DFT results

At₂Cl (No. 5) by r²SCAN+rVV10 → NN At–Cl separation 2.64 Å, closest At–At contact distance 3.01 Å
Hf2Ni3 (I4/mmm) by r²SCAN → NN Hf–Ni separation 2.61 Å
RbAgBrCl2 (P4/mmm) by r²SCAN+rVV10 → NN Ag–Cl separation 2.54 Å, NN Ag–Br separation 2.64 Å, NN Rb–Br separation 3.59 Å
Ir₃RhLa₂Si₄ (No. 115) by r²SCAN → NN Ir–Si separation 2.41 Å, NN Rh–Si separation 2.41 Å, NN La–Si separation 3.21 Å
CaRbP₃O₉ (No. 188) by r²SCAN → NN P–O separation 1.49 Å, NN Ca–O separation 2.33 Å, NN Rb–O separation 2.93 Å
CaGeSe₂ (No. 31) by r²SCAN+rVV10 → NN Ge–Se separation 2.64 Å, NN Ca–Se separation 2.90 Å
Lu₂EuO₄ (No. 62) by r²SCAN → NN Lu–O separation 2.17 Å, NN Eu–O separation 2.56 Å
Pd8SnBi2 (Immm) by r²SCAN → NN Pd–Sn separation 2.79 Å, NN Pd–Bi separation 2.80 Å, closest Pd–Pd contact distance 2.82 Å
NaRbGe₂As₂ (No. 156) by r²SCAN+rVV10 → NN Ge–As separation 2.53 Å, NN Na–As separation 3.05 Å, NN Rb–As separation 3.41 Å
Pt₆Ni₂Mn (No. 12) by r²SCAN → NN Mn–Pt separation 2.61 Å, NN Ni–Pt separation 2.65 Å
Ga₂Pt₈As (No. 123) by r²SCAN → NN Pt–As separation 2.54 Å, NN Pt–Ga separation 2.76 Å, closest Pt–Pt contact distance 2.76 Å
U₂CeNa₃Se₆ (No. 12) by r²SCAN+rVV10 → NN U–Se separation 2.95 Å, NN Ce–Se separation 2.98 Å, NN Na–Se separation 3.02 Å
MgZnAl (Imma) by r²SCAN → closest Zn–Zn contact distance 2.60 Å, NN Zn–Al separation 2.63 Å, NN Mg–Zn separation 3.02 Å
CaAs4 (P41212) by r²SCAN+rVV10 → closest As–As contact distance 2.42 Å, NN Ca–As separation 2.92 Å
GaAu₈K₄ (No. 12) by r²SCAN → NN Au–Ga separation 2.44 Å, closest Au–Au contact distance 2.71 Å, NN K–Au separation 3.35 Å
AgCu₅BaP₂ (No. 123) by r²SCAN → NN Cu–P separation 2.28 Å, NN Cu–Ag separation 2.62 Å, NN Ba–P separation 3.46 Å
PuCe₂O₄Te (No. 123) by r²SCAN+U → NN Ce–O separation 2.31 Å, NN Pu–O separation 2.40 Å, NN Ce–Te separation 3.51 Å
CrB-type NiPr by r²SCAN → closest Ni–Ni contact distance 2.60 Å, NN Pr–Ni separation 2.92 Å
Ga₂Pd₂Hf (No. 59) by r²SCAN → NN Pd–Ga separation 2.52 Å, NN Hf–Pd separation 2.90 Å
AuCl3 (P21/c) by r²SCAN+rVV10 → NN Au–Cl separation 2.26 Å
Cs2RbPdF6 (I4/mmm) by r²SCAN → NN Pd–F separation 1.96 Å, NN Rb–F separation 2.63 Å, NN Cs–F separation 3.26 Å
MnNa₄O₄ (No. 2) by r²SCAN+U → NN Mn–O separation 1.77 Å, NN Na–O separation 2.28 Å
CuRh₂Zr₃ (No. 65) by r²SCAN → NN Zr–Cu separation 2.82 Å, NN Zr–Rh separation 2.82 Å
YMgCo (P-62m) by r²SCAN → NN Mg–Co separation 2.65 Å, NN Y–Co separation 2.97 Å